Computed values

| compound | space group | system | method | remark | result |
|---|---|---|---|---|---|
| substitutional defect Ga_S in an unsupported GaS sheet one monolayer thick | - | - | r2SCAN+rVV10 | - | ground-state charge for electron chemical potential at midgap 0.00 e |
| Si0.5Ge0.5(100)-(2×1), with one H on each dimer atom | - | etch step (*Si)SiH3 + *Ge-H → *Si + *Ge + SiH4(g) (SiH4 leaving, with a neighbour's H; once the site has reacted with 2 H2), at the Si that starts bonded to H at 1.48, H at 1.48, H at 1.49 and Si at 2.35 Å, whose 2.35 Å bond breaks, 1.22 nm² cell | HSE06-D3(BJ)//r2SCAN+rVV10 | r2SCAN+rVV10 missed its lab check on barriers; may include the relief of strain in an etched pit; one random arrangement of the alloy | energy barrier for the back reaction from the adsorbed product complex 0.45 eV |
| tetragonal (P42/nmc) HfO2 with Al on 6.25% of the cation sites and compensating vacancies on 1.56% of the O sites, with the dopants filling adjacent cation planes in turn, normal to the polar phase's b axis | - | stress-free, Hf30Al2O63 cell | GGA-PBEsol | not checked against measurements | computed energy band gap (counting any defect levels) 4.36 eV |
| monoclinic HfO2 | P21/c | Zr on the Hf site, charge -1, spin 1/2, about C1 symmetry, nucleus: O with 3 Hf at 2.12 to 2.24 Å and 1 Zr at 2.25 Å, 2.25 Å from the atom with the most spin | PBEsol on HSE06 geometries | the sign means little, as η is near 1 | ¹⁷O CQ -0.58 MHz |
| beta-SiC | - | Zr on the Si site, uncharged defects, concentration 1×10^20 cm^-3 | PBEsol (partly with r2SCAN force constants) + T-matrix and Boltzmann transport | the same calculation in r2SCAN missed its lab check; may not be converged in the phonon mesh; from a small supercell, whose images affect the defect strongly | lattice thermal conductivity κL at 200 K 260 W m⁻¹ K⁻¹; lattice thermal conductivity κL at 400 K 153 W m⁻¹ K⁻¹; lattice thermal conductivity κL at 600 K 109 W m⁻¹ K⁻¹ |
| atomic hydrogen adsorbed on rhodium (111) with hydrogen preadsorbed at 5.1 atoms/nm² | - | slab cell with a surface area of 1.57 nm² | rev-vdW-DF2 | this method missed its lab check on clean surfaces | formation energy referenced to gas-phase H2 -0.50 eV |
| the transition state of the gas-phase protolysis Pt(CH3)2(cod) + HCOOH → Pt(HCOO)(CH3)(cod) + CH4 | - | singlet path; cod: 1,5-cyclooctadiene | ωB97X-D3(BJ) | - | imaginary frequency magnitude 1024 cm-1; net Hirshfeld charge on the first reactant moiety 0.39 e |
| non-crystalline In-Zn oxide of metal composition In:Zn = 1:3 | - | O atom (neighbours Zn at 1.88 Å (which has 3 O), Zn at 2.05 Å (4 O), Zn at 2.06 Å (4 O), In at 2.19 Å (6 O); 3.36 Å from the defect) at an O vacancy holding one H (charge +1; as H on metal; the missing O was bonded to 1 In and 3 Zn; nearest metals Zn at 1.9 Å, Zn at 1.9 Å, Zn at 2.5 Å, In at 2.7 Å and In at 3.3 Å) | HSE06 ΔSCF on r2SCAN geometries | not checked against measurements; a learned potential made the glass; the structure isn't a minimum in HSE06; without the cell's charged background, about 0.2 eV higher per unit of positive charge | XPS chemical shift ΔEb of the O 1s level relative to its mean in the defect-free film 0.59 eV |
| polar orthorhombic ZrO2 | - | interstitial H | r²SCAN | - | Bader charge of the H atom in charge state +1 0.57 e; Bader charge of the H atom in charge state -1 -0.52 e |
| amorphous InGaZnO4 | - | O atom (neighbours Ga at 1.81 Å (which has 3 O), Zn at 1.95 Å (4 O), In at 2.05 Å (5 O); 3.09 Å from the defect) at an O vacancy (charge +1; the missing O was bonded to 1 In, 2 Ga and 1 Zn; nearest metals Ga at 1.8 Å, Zn at 2.1 Å, In at 2.3 Å, Ga at 2.3 Å and Ga at 3.4 Å) | HSE06 on r2SCAN geometries | not checked against measurements; a learned potential made the glass; it may ionize in a larger cell; this form is never the stable one in HSE06 | ¹⁷O isotropic hyperfine coupling constant -58.2 MHz; oxygen-17 principal hyperfine parameter A of smallest magnitude -49.4 MHz; ¹⁷O hyperfine principal value (intermediate in magnitude) -50.0 MHz; largest-magnitude ¹⁷O A-tensor principal component -75.0 MHz |
| MgF2(110) surface | - | reaction MgCl* + F* + SiCl4(g) → MgCl2* + SiFCl3(g) at a top Mg atom (originally bonded to 5 F), 1.58 nm² slab cell | RPBE//r2SCAN+rVV10 | not checked against measurements; a state may be metastable | ΔE of ligand uptake 0.05 eV |
| (100)-cut slab of B1-ZnO (Fm-3m) with 6 cationic layers and vacuum on both sides | - | without adsorbed species | one-shot HSE06 on r2SCAN+rVV10 orbitals and geometries | not checked against measurements | specific surface energy (mean of both faces) 0.66 J/m^2; ΔE vs. bulk WZ (P63mc) 380.8 meV per cation; energy of the crystal that it was cut from relative to the bulk wurtzite (P63mc) phase 256.7 meV per cation |
| adsorbed Ir(CH3NC(CH3)NCH2) on Ir(111) | - | - | rev-vdW-DF2 | - | minimum Ir(ads)-Ir(surf) bond distance 2.42 Å; shortest adsorbate-to-substrate C–Ir bond distance 2.10 Å; shortest adsorbate-to-substrate N–Ir bond distance 2.06 Å; length of the longest C-N bond within the adsorbed species 1.47 Å; d_C–C of the adsorbed species 1.51 Å; r(Ir–N) within the adsorbate 1.98 Å |
| a regular Si-Si bond near the interface of SiO2 on Si(110) (model 2) | - | 1.9 Å into the Si from interface 2, at a site bonded to 1 O + 3 Si, Fermi level at the VBM of Si | HISS | one site in one model; not checked against measurements | ΔEf for charge 0 relative to the neutral site as built 0.00 eV |
| one Ta atom on free-standing pristine monolayer 1H-MoSe2 | - | - | HSE06+rVV10 on r2SCAN+rVV10 geometries | the same calculation in r2SCAN+rVV10 missed its lab check; the top is a crossing of two electronic states; the highest hop lies on one face, not in the crossing | transition-state energy relative to the isolated atom, for passage through the sheet -2.06 eV |
| interstitial H in amorphous In-Ga-Zn-O with an In:Ga:Zn atomic ratio of 3:2:1 | - | 174-atom supercell, sample 4, EF at the CBM, referenced to ½H2 | r²SCAN | a learned potential made the glass; not checked against measurements; the trap may ionise in a larger cell | E_form at the most stable site (OH beside 2 trapped e⁻, q = -1) 0.38 eV |
| amorphous Si3N4 with 4.3 NH2 and 4.3 NH per nm² | - | reaction N-H* + Hf(MeCp)2Me(OMe) → N-Hf(MeCp)2Me* + MeOH (Hf(MeCp)2Me(OMe) = methoxo(methyl)bis(methylcyclopentadienyl)hafnium) at a full inhibitor layer of acetylacetone (enol) (bound by Hacac + NH2* → C5H7O2* + NH3; 3.4 per nm²), less one molecule per cell,, 1.16 nm² cell | optB88-vdW//r2SCAN+rVV10 | not checked against measurements; a spectator ligand has slipped on or left its metal; its edge-sharing tetrahedra may be unusually reactive; one patch of a glass that a learned potential made; the slab has a lower form | reaction energy to the adsorbed products, relative to the separated reactants 1.97 eV |
| an O vacancy with added F near the interface of amorphous Al2O3 on amorphous InGaZn4O7 | - | 0.4 Å into the amorphous Al2O3 from interface 2 | r²SCAN | one site in one model; shallow levels aren't counted | thermodynamically stable charge state for all Fermi levels in the gap of amorphous InGaZn4O7 1 e |
| non-crystalline In-Zn oxide of metal composition In:Zn = 1:1 | - | O atom (bonded to 4 In at 2.12 to 2.57 Å), quenched sample no. 2, free of defects | HSE06 on r2SCAN geometries | such values missed their lab check; a learned potential made the glass | ¹⁷O quadrupole coupling constant (C_Q) 2.91 MHz |
| gaseous YCp2(NH2) | - | - | PBE0-D3(BJ) | - | shortest Y-C bond in the coordination sphere of the central atom 2.632 Å; largest Y-C separation between central Y and a ligand C 2.641 Å; distance from the central Y to the ligand N atom 2.149 Å; intrinsic atomic orbital (IAO) charge of the central Y atom 1.26 e; central-atom Y charge from Bader charge analysis 2.00 e |
| Br2 on unpassivated, bare Mo(110) | - | coverage 0.89 per nm², reacted: split into 2 × Br (on Mo), 1 Br-Br bond opened | vdW-DF2 | the same calculation in r2SCAN+rVV10 missed its lab check | energy change on reactive adsorption of the gas-phase molecule (negative if exothermic) -4.89 eV |
| amorphous CaMgSi2O6 | - | reaction Ca-O + H2O → Ca-OH + H-O of one molecule with one Ca-O bond, at one 2.45 Å bond picked for a low transition state and for a low product, with the attacked Ca bonded to 5 O, and the leaving O to 1 Si, 1 Mg and 1 Ca at angles of 98° and 137° to the bond, with the molecule beside it, before it reacts | r2SCAN+rVV10 | a learned potential made the glass; other bonds change too | Bader effective charge of the Ca being attacked 1.63 e; net atomic charge of the leaving O from Bader analysis -1.60 e; atoms-in-molecules (AIM) net charge of the molecule's oxygen -1.38 e; Bader charge on the transferred H atom 0.63 e |
| amorphous 2:1:1 indium-gallium-zinc oxide | - | O atom (bonded to 1 Ga and 3 Zn; 2.84 Å from the defect) at an O vacancy (charge 0; the missing O was bonded to 2 Ga and 1 Zn; nearest metals Zn at 1.5 Å, Ga at 1.6 Å, Ga at 2.3 Å, Ga at 2.5 Å and Ga at 3.4 Å) | r²SCAN | such values missed their lab check; a learned potential made the glass | ¹⁷O quadrupole coupling constant (C_Q) -2.81 MHz; quadrupolar asymmetry 0.51 |
| hexagonal Ru(3-1-20) surface | P63/mmc | unreconstructed stepped surface, (10-10) terraces with closely spaced top two planes, edge termination second lowest in PBEsol energy, with 5-fold coordinated Ru as its least coordinated atom | RPBE on rescaled PBEsol geometries | not checked against measurements | specific surface energy 3.06 J/m^2 |
| Pca2₁ ZrO2 with 6.25% Si on the cation sites | - | no applied stress, one quasirandom Zr30Si2O64 supercell, lowest-energy route found for polarity inversion of 32 f.u., path unconstrained | r2SCAN+rVV10 | - | VTS per cation 33.94 Å³; computed energy band gap (at the transition state) 4.46 eV |
| free-standing monolayer WSe2 (2H) under 2% biaxial compression | - | - | rev-vdW-DF2 | such values missed their lab check | VBM relative to the vacuum level -5.24 eV |
| amorphous In-Zn oxide (In:Zn = 5:1) | - | O atom (bonded to 3 In; to 3 In and 1 Zn without the defect; 3.63 Å from the defect) at an O vacancy holding one H (charge +1; as H on metal; the missing O was bonded to 4 In; nearest metals In at 2.0 Å, In at 2.2 Å, In at 2.8 Å, In at 3.0 Å and In at 3.6 Å) | LAK on r2SCAN geometries | such values missed their lab check; a learned potential made the glass | ¹⁷O quadrupole coupling constant (C_Q) 3.50 MHz |
| amorphous Ga-Zn oxide (Ga:Zn = 1:2) | - | Zn atom (neighbours O at 1.94, 2.01, 2.03 and 2.08 Å; H at 1.73 Å; nearest metal Ga at 2.72 Å; 1.73 Å from the defect) at interstitial H (charge 0; as H on metal; nearest metals Zn at 1.7 Å, Zn at 1.9 Å, Zn at 2.9 Å, Zn at 3.0 Å and Ga at 3.1 Å) | HSE06 on r2SCAN geometries | a learned potential made the glass; the isotropic part lacks core polarization; this form is never the stable one in HSE06 | a_iso(⁶⁷Zn) -62.4 MHz; principal value of A(⁶⁷Zn) with the smallest magnitude -49.8 MHz; ⁶⁷Zn hyperfine principal value (intermediate in magnitude) -55.5 MHz; largest-magnitude ⁶⁷Zn A-tensor principal component -82.1 MHz |
| CHCC(ads) → CH(ads) + C2(ads) on C49-TiSi2(021) (Si termination, a < c < b) | - | - | RPBE//rev-vdW-DF2 | not checked against measurements | ΔrE for separately adsorbed species 0.09 eV |
| ligand redistribution IrF6(g) + SiH2Cl2(g) → IrHF5(g) + SiHCl2F(g) | - | - | ωB97M-V//ωB97X-D3(BJ) | not checked against measurements; strong spin-orbit coupling is left out | enthalpy change of the reaction at 298 K -161.2 kJ/mol; free enthalpy of reaction ΔrG at 100 °C and 1 bar -174.7 kJ/mol; free enthalpy of reaction ΔrG at 200 °C and 1 bar -177.9 kJ/mol; free enthalpy of reaction ΔrG at 300 °C and 1 bar -181.1 kJ/mol; free enthalpy of reaction ΔrG at 400 °C and 1 bar -184.2 kJ/mol |
| isolated Ga⁰–Ga⁰ atom pair | - | lowest state found, E(AB) − E(A) − E(B) | scalar-relativistic ωB97M-V | not checked against measurements | interaction energy at a separation of 1.2 Å 40.01 eV; interaction energy at a separation of 1.3 Å 25.59 eV; interaction energy at a separation of 1.4 Å 16.41 eV; interaction energy at a separation of 1.5 Å 10.40 eV; interaction energy at a separation of 1.6 Å 6.418 eV; interaction energy at a separation of 1.8 Å 1.952 eV |
| bismuth in place of an palladium atom in amorphous Pd78Cu6Si16 | - | site average | RPBE on r2SCAN geometries | not checked against measurements; a learned potential made the glass | E_sub (vs. bulk Bi and bulk Pd) 0.47 eV |